DFT results

Compound	Symmetry	Case	Method	Remark	Result
amorphous In-Ga-O with In:Ga = 1:2	-	O atom (bonded to 1 In and 3 Ga; 3.88 Å from the defect) at an O vacancy (charge +2; the missing O was bonded to 3 In and 1 Ga; nearest metals Ga at 2.3 Å, In at 2.3 Å, In at 2.4 Å, In at 2.7 Å and Ga at 2.9 Å)	HSE06 on r2SCAN geometries	such values missed their lab check; a learned potential made the glass	C_Q (e²qQ/h) of ¹⁷O 3.35 MHz
clean Cu(100)	-	Cl atom (bonded to Si, and to Cu of the surface) of intact adsorbed SiMe3Cl, areal coverage of 0.99 per square nanometer	RPBE ΔSCF on r2SCAN+rVV10 geometries	not checked against measurements	core-level Cl 2p3/2 binding-energy shift (relative to Cl bonded to Si in gaseous SiMe3Cl, after adding the adsorbate-free surface's work function) -0.97 eV
antimony tritelluride (Sb$_2$Te$_3$)	No. 166	tetradymite structure, tensile loading in the [10$\bar{1}$0] direction, all other stress components relaxed to zero	r2SCAN+rVV10	past the first instability in r2SCAN+rVV10	energy relative to the unstrained structure at 7.5% tensile strain 29.5 meV per atom; energy relative to the unstrained structure at 10% tensile strain 49.3 meV per atom; energy relative to the unstrained structure at 11.2% tensile strain 59.9 meV per atom; energy relative to the unstrained structure at 12.5% tensile strain 70.5 meV per atom; energy relative to the unstrained structure at 15% tensile strain 92.4 meV per atom; energy relative to the unstrained structure at 17.5% tensile strain 116.0 meV per atom
interstitial H near the interface of amorphous Al2O3 on ZnO(11-20)	-	2.7 Å into the amorphous Al2O3 from interface 1, bonded to 1 O at charge +1, bonded to 2 Al at charge -1, Fermi level at the VBM of ZnO, against H2 molecules	HISS	one site in one model; not checked against measurements	ΔH$_f$ (q = -1) 4.48 eV
SiH$_3$CH$_3$/Si-terminated CoSi$_2$(111) with an Cl precoverage of 9.9 nm⁻²	-	supercell area of 1.12 nm²	rev-vdW-DF2	the surface itself rearranges; the layer has a lower arrangement that the search missed; may include a further rebuilding of the surface	net charge of the adsorbed species by Bader analysis 0.01 e; adsorption-induced work function change 0.04 eV; highest harmonic wavenumber of the adsorbate 3032 cm⁻¹
Al on the Si site at the tetragonal MoSi$_2$(110)‖bcc Ta(110) coincidence interface	-	A = 1.06 nm² per solute, coincidence lattice of 3:7 surface meshes, azimuthal rotation 24.7°, Ta strained by 1.4% and -3.1%	r2SCAN	not checked against measurements; an idealized interface, with no sites tried inside the Ta; the conductor would break within itself first	E$_{seg}$,FS (substitutional site in bulk MoSi$_2$, solute on the MoSi$_2$ fracture surface, negative if favourable) -0.27 eV
elementary step Si$_2$H$_6$* → SiH$_3$SiH$_2$* + H* on the Co/Si-terminated CoSi(100) surface precovered by 1.3 iPr-amd nm⁻²	-	1.56 nm² cell, iPr-amd: N,N'-diisopropylacetamidinate	harmonic transition-state theory on rev-vdW-DF2	this method missed its lab check on clean surfaces' barriers; it may split as it lands	log10 of the forward rate coefficient in s⁻¹ at 200 °C 8.5; log10 of the forward rate coefficient in s⁻¹ at 300 °C 9.3; log10 of the forward rate coefficient in s⁻¹ at 400 °C 9.9
anatase TiO2	I41/amd	Co on Ti's site, charge -1, spin 2, about Cs symmetry, nucleus: O with 1 Co at 1.88 Å and 2 Ti at 1.92 to 1.97 Å, 1.88 Å from the atom with the most spin	HSE06	-	smallest-magnitude principal value of the ¹⁷O hyperfine tensor -15.0 MHz; ¹⁷O A-tensor eigenvalue of intermediate magnitude -18.3 MHz; ¹⁷O HFC principal value A$_{ii}$ (greatest in magnitude) -26.6 MHz; A$_{iso}$^core(¹⁷O) 5.83 MHz
ligand exchange V(N(CH$_3$)$_2$)4 + Si$_2$H$_6$ → VH(N(CH$_3$)$_2$)3 + CH$_3$N(CH$_3$)SiH$_2$SiH$_3$ in the gas phase	-	-	ωB97M-V//ωB97X-D3(BJ)	not checked against measurements	298 K reaction enthalpy 52.5 kJ mol⁻¹; Gibbs free energy of reaction at 100 °C and 1 bar 36.3 kJ mol⁻¹; Gibbs free energy of reaction at 200 °C and 1 bar 31.9 kJ mol⁻¹; Gibbs free energy of reaction at 300 °C and 1 bar 27.6 kJ mol⁻¹; Gibbs free energy of reaction at 400 °C and 1 bar 23.3 kJ mol⁻¹
bilayer of GaSe-type GaInS2 (S-In-Ga-S from the bottom) on HfSe2 in AbC AccA stacking	-	stacking listed bottom to top, anions in uppercase, layers strained to a common in-plane lattice constant	HSE06 on r2SCAN+rVV10 geometries	not checked against measurements	zone-center VBM energy with the top-side vacuum level set to zero -5.660 eV; layer-projected weight of the valence band maximum (VBM) on layer 1 from the bottom 100 %; layer-projected weight of the valence band maximum (VBM) on layer 2 from the bottom 0.00 %; vacuum-aligned CBM at M (top-side vacuum reference) -4.464 eV; proportion of the conduction-band-edge state localised in layer 1 from the bottom 99 %; proportion of the conduction-band-edge state localised in layer 2 from the bottom 1 %
Al4Sb3As	P-43m	Se on As's site, an ordered alloy, in the growth that favours it most, with chemical potentials relative to the elements of -1.65 eV for Se and -1.22 eV for As	r2SCAN+rVV10 with HSE06 band edges	not checked against measurements	ΔE$_f$(q = +1) with the Fermi energy at the VBM -0.41 eV; ΔH$_f$ (E$_F$ = E$_{VBM}$ + E$_g$/2) 0.30 eV
TS for inward diffusion of S at W(100)	-	1.2 S nm⁻², linking the most stable surface site with the most stable site at a depth of 2.15–4.3 Å	rev-vdW-DF2	the saddle leads to a state with a displaced host atom	lower transverse-mode frequency of sulfur in the rigid-lattice approximation 291 cm⁻¹; wavenumber ν̃ of the higher of two localised S modes across the path in a static lattice 465 cm⁻¹